DFT results

[DFT-r2SCAN] Nb2SnC MAX phase: net moment = 0.0 μB per atom
[diffusion Monte Carlo on cohesion (with LDA's fixed nodes)] hexagonal SrBe3O4 (P-62c, #190): cohesive energy by diffusion Monte Carlo = 5.946 eV per atom
[r²SCAN+U+rVV10] tetragonal Ra8Y4CuMo3O24 (I4/mmm, #139): bulk modulus = 134 GPa
[DFT-r2SCAN] cubic ScMg2Al (F-43m, #216): shear modulus = 40 GPa, Young's modulus = 97 GPa
[DFT-r2SCAN] monoclinic ZrFe5Si3 (P21/m, #11), (102)-oriented surface: surface energy = 2.2 J/m²
[r²SCAN+U] monoclinic NbV3O8 (Cm, #8): density = 4.25 g/cm³, energy above competing phases = 30 meV/atom
[DFT-r2SCAN] cryolite-type K3YF6 (P21/c, #14): density = 2.88 g/cm³, energy above competing phases = 22 meV/atom, cohesive energy = 4.76 eV/atom
[DFT-r2SCAN] orthorhombic Ho2Th (Immm, #71), (101)-oriented surface: surface energy = 1.0 J/m²